DFT results

MS2 predicts that zinc-blende BeSe (space group #216) (uniaxial [110] strain of +1%) has a theoretical band gap of 3.1 eV. In experiments on unstrained BeSe (adamantine, F-43m), the band gap is 4.3 eV (300 K).
PBE0@PBE predicts that a sheet of WSSe (ε_biax = -1.5% in plane) has a theoretical band gap of 2.9 eV.
GW (G0W0 from PBE) gives calcite-type ZnCO3 (-3% biaxial strain parallel to (10-10)) a theoretical band gap of 6.1 eV.
HSE06@PBE predicts that ordered Cd0.25Mg0.75S0.75Te0.25 (space group #156) has a theoretical band gap of 1.7 eV.
r2SCAN meta-GGA predicts that antiperovskite Li3OBr (space group #221) has a theoretical band gap of 5.2 eV.
DFT (PBEsol) gives Ti2NbVO8 (space group #71) a theoretical band gap of 0.0 eV.
GW (G0W0 from PBEsol) gives tetragonal perovskite BaTiO3 a theoretical band gap of 3.4 eV. In experiments on it, the band gap is 3.23 eV.
HSEsol gives SnSi5Ge6 (space group P-4m2) a theoretical band gap of 0.8 eV.
DFT (PBE) gives SnFe3Ge2 (space group #187) (AFM stacking of FM (0001) layers) a theoretical band gap of 0.0 eV.
HSE06@PBE gives BaCa2F6 (space group #164) (P3m1-ordered, unlike-pair fraction 17%) a theoretical band gap of 8.9 eV.
HSE03 gives KLiTe (space group P4/nmm) (+1% biaxial strain in the (001) plane) a theoretical band gap of 3.0 eV.
r2SCAN+D3(BJ) gives Mg3P2 (space group #224) a theoretical band gap of 1.4 eV. Experimentally, Mg3P2 (Ia-3) has a band gap of 1.6 eV (approximate value).
HSE06@PBE gives a sheet of InTe a theoretical band gap of 2.3 eV.
GW (G0W0 from PBEsol) gives B6N5P (space group R3) a theoretical band gap of 4.9 eV.
WC predicts that ordered Cs0.5K0.5Cl0.5I0.5 (space group #160) ([1-100], [0001] shear strain component = +1.12%) has a theoretical band gap of 3.8 eV.
DFT (PBEsol) predicts that ordered In0.5Ga0.5P0.25As0.75 (space group #160) has a theoretical band gap of 0.0 eV.